First-principles data

At the DFT-r2SCAN level, an O atom (bonded to 1 Ga and 2 Zn; to 2 Ga and 2 Zn without the defect; 3.28 Å from the defect) at interstitial H (charge +1; as a hydroxyl; nearest metals Zn at 2.5 Å, Zn at 2.5 Å, In at 2.8 Å, Zn at 3.4 Å and In at 3.5 Å) in low-density non-crystalline InGaZnO4 (mass density 5.53 g/cm³) (remark: such values missed their lab check; a learned potential made the glass) shows a ¹⁷O C_Q of 3.28 MHz and a quadrupolar asymmetry parameter ηQ of 0.77.